Computed values

compound	symmetry	case	method	remark	result
Si	-	bismuth–sulfur defect pair (Bi$_{Si}$–S$_{Si}$), spin state with total moment 0 μB for defect charge +1 and 1 μB for defect charge 0	HISS	it has rearranged away from the named sites; such values missed their lab check	luminescence band width at 0 K for capture of a hole by the defect with charge 0 0.08 eV
beta-Ga$_{2}$O$_{3}$	C2/m	lead dopant on a gallium site, 6-fold O-coordinated Ga site, mean distance 2.00 Å, total magnetic moment 1 μB for q = 0 and 0 μB for q = -1	DD-r2SCAN	one charge is never the lowest (negative U); the host also self-traps holes; such values missed their lab check	luminescence band width at 0 K for capture of a hole by the defect with charge -1 0.54 eV
monoclinic HfO2	P21/c	interstitial Fe, net spin 4 μB at charge +2 and 3 μB at charge +1	DFT-HSE06	such values missed their lab check	full width at half maximum of the emission band at 0 K for electron capture at charge +2 0.50 eV
anatase TiO2	I41/amd	Ni on Ti's site, net spin 1 μB at charge -1 and 2 μB at charge -2	HISS	a lower electronic state was found; such values missed their lab check	full width at half maximum of the emission band at 0 K for electron capture at charge -1 0.67 eV
GaN	-	silicon–vacancy defect pair (Si$_{Ga}$–Vac$_{Ga}$), spin state with total moment 1 μB for defect charge +1 and 2 μB for defect charge 0	HISS	the spin is unsure; may be a broken-symmetry spin state; such values missed their lab check	full width at half maximum of the emission band at 0 K for electron capture at charge +1 0.43 eV; luminescence band width at 0 K for capture of a hole by the defect with charge 0 0.44 eV
cubic diamond (C)	-	tin–hydrogen defect pair (Sn$_{C}$–H$_{i}$), spin state with total moment 1 μB for defect charge 0 and 0 μB for defect charge -1	DFT-r2SCAN	the pair isn't bound at some charges; such values missed their lab check	full width at half maximum of the emission band at 0 K for electron capture at charge 0 0.33 eV; luminescence band width at 0 K for capture of a hole by the defect with charge -1 0.28 eV
4H-SiC	P63mc	As on Si's site next to interstitial H, on the quasi-cubic site of Si, net spin 1 μB at charge +1 and 0 μB at charge 0, in a metastable form at charge 0	HISS	one charge is never the lowest (negative U); such values missed their lab check	full width at half maximum of the emission band at 0 K for electron capture at charge +1 0.45 eV; luminescence band width at 0 K for capture of a hole by the defect with charge 0 0.45 eV
β-Si$_{3}$N$_{4}$	-	carbon–vacancy defect pair (C$_{Si}$–Vac$_{N}$), 3-fold Si-coordinated N site, mean distance 1.73 Å, total magnetic moment 1 μB for q = 0 and 0 μB for q = -1, metastable configuration for q = -1	DFT-HSE06	such values missed their lab check	luminescence band width at 0 K for capture of a hole by the defect with charge -1 0.70 eV
cubic BN	F$\bar{4}$3m	titanium dopant on a boron site, spin state with total moment 1 μB for defect charge 0 and 2 μB for defect charge -1	DD-r2SCAN	such values missed their lab check	luminescence band width at 0 K for capture of a hole by the defect with charge -1 0.60 eV
m-ZrO$_{2}$	-	magnesium dopant on a zirconium site, spin state with total moment 2 μB for defect charge +2 and 1 μB for defect charge +1	HISS	the same atoms are lower as another defect; such values missed their lab check	full width at half maximum of the emission band at 0 K for electron capture at charge +2 0.60 eV
alpha-Al$_{2}$O$_{3}$	R$\bar{3}$c	carbon–hydrogen defect pair (C$_{O}$–H$_{i}$), spin state with total moment 1 μB for defect charge 0 and 0 μB for defect charge -1	DFT-r2SCAN	such values missed their lab check	full width at half maximum of the emission band at 0 K for electron capture at charge 0 0.79 eV; luminescence band width at 0 K for capture of a hole by the defect with charge -1 0.70 eV
HfZrO4	Pc	vacancy of O next to a vacancy of O, on the O site with 2 Hf + 1 Zr neighbours at a mean 2.11 Å and the O site with 2 Hf + 2 Zr neighbours at a mean 2.19 Å, net spin 1 μB at charge +3 and 0 μB at charge +2, in a metastable form at charge +3	DFT-HSE06	one charge is never the lowest (negative U); the pair isn't bound at some charges; the host also self-traps holes; such values missed their lab check	luminescence band width at 0 K for capture of a hole by the defect with charge +2 0.49 eV